According to binary-encounter-Bethe (BEB) theory on Hartree-Fock orbitals with an ωB97M-V threshold, gaseous Mo(NH2)4 (name: tetraamidomolybdenum) (remark: not checked against measurements; Hartree-Fock's electronic state may differ from DFT's) has a total electron-impact ionization cross section Q_ion(8 eV) of 0.534 Å², a total electron-impact ionization cross section Q_ion(10 eV) of 1.05 Å², a total electron-impact ionization cross section Q_ion(12 eV) of 2.03 Å², a total electron-impact ionization cross section Q_ion(15 eV) of 3.79 Å², a total electron-impact ionization cross section Q_ion(20 eV) of 7.16 Å² and a total electron-impact ionization cross section Q_ion(30 eV) of 11.8 Å².

According to ωB97M-V//ωB97X-D3(BJ), gaseous NiCl2(NH3) (name: amminedichloronickel) has a Cl(3p) character of the hole left by vertical ionisation of 68 %, a Ni(3d) character of the hole left by vertical ionisation of 32 % and a r_rms of the orbital vacated on vertical ionisation of 2.0 Å.

At the LAK on r²SCAN geometries level, an O vacancy holding one H (charge 0; as H on metal; the missing O was bonded to 1 In, 1 Ga and 1 Zn; nearest metals Ga at 1.8 Å, Zn at 2.1 Å, In at 2.5 Å, Zn at 2.7 Å and Zn at 3.2 Å) in InGaZnO4 (amorphous) (remark: not checked against measurements; a learned potential made the glass; it may ionize in a larger cell; this form is never the stable one in HSE06) shows an overall ESR hyperfine broadening from In, Ga and H nuclei (standard deviation σ) of 611.7 mT, an rms width of the whole ESR spectrum from In, Ga and H hyperfine coupling with the dominant nucleus omitted of 22.9 mT and a normalized participation ratio of the spin density (~170-atom cell) of 0.037.

According to ωB97X-D3(BJ), SiCl4 + H2O2 → SiCl3OOH + HCl (gas-phase protonolysis) has a ΔS_rxn at 298 K and 1 bar of 4.0 J/(mol K) and a ΔZPE of reaction of -9.1 kJ/mol.

According to HSE06 on r²SCAN geometries, a Zn atom (bonded to 4 O; 3.41 Å from the defect) at an O vacancy holding two H (charge 0; as two H on metals; the missing O was bonded to 1 Ga and 3 Zn; nearest metals Zn at 1.6 Å, Ga at 1.9 Å, Zn at 1.9 Å, Zn at 3.0 Å and Zn at 3.2 Å) in amorphous GaZnO_x (Ga/Zn = 1/2) (remark: such values missed their lab check; a learned potential made the glass) has a nuclear quadrupole coupling constant C_Q of ⁶⁷Zn of 32.6 MHz.

According to PBE0-D3(BJ)//ωB97X-D3(BJ), ion-pair production in the gas phase (e + (CF3)2CO → CF3CO⁺ + CF3⁻ + e) (parent molecule: hexafluoroacetone) (remark: not checked against measurements) has a thermochemical onset at 0 K of 10.55 eV.

At the r2SCAN meta-GGA level, an O atom (bonded to 4 In; 2.71 Å from the defect) at an O vacancy (charge +2; the missing O was bonded to 3 In; nearest metals In at 1.9 Å, In at 2.3 Å, In at 2.4 Å, In at 3.1 Å and Ga at 3.2 Å) in amorphous InGaO_x (In/Ga = 1/1) (remark: such values missed their lab check; a learned potential made the glass) shows a ¹⁷O QCC (C_Q) of 2.77 MHz and an EFG asymmetry parameter η of 0.45.

According to HSE06 on r²SCAN+rVV10 geometries, AlN with dual cation substitution by B (8.33%) and Lu (8.33%) in the layered-hexagonal (h-BN-type) phase, layers held planar (fully relaxed Al40B4Lu4N48 supercell, one special quasi-random structure) (remark: not checked against measurements) has a relative energy with respect to the wurtzite phase of 262.3 meV per formula unit.